crystal	case	method	remark	ruthenium-fluorine distance in the transition-state geometry, for the bond that forms [Å]	length of the shortest of 3 scissile Ru-F bonds in the transition-state geometry [Å]	length of the longest of 3 scissile Ru-F bonds in the transition-state geometry [Å]	lower bound on the imaginary-mode wavenumber of the transition state [1/cm]
Ru(0001) with 4.0×10¹⁴ F/cm² on its terrace	etch step *RuF3 + *F → RuF4(g) (the Ru is an adatom, and takes F from the terrace), lateral cell area of 1.01 nm²	r2SCAN+rVV10	a structure isn't fully relaxed	2.12	3.04	4.63	90